DFT results

orthorhombic CsMg3CdBi3 [Pmm2] by DFT-PBEsol → direction-averaged hole mass m_h (harmonic mean) 0.528 m₀, Hill-averaged shear modulus G_H 13.03 GPa, Hill-averaged Young's modulus 32.84 GPa, ν_H 0.260, longitudinal wave speed c_L in a polycrystal 2.591 km s⁻¹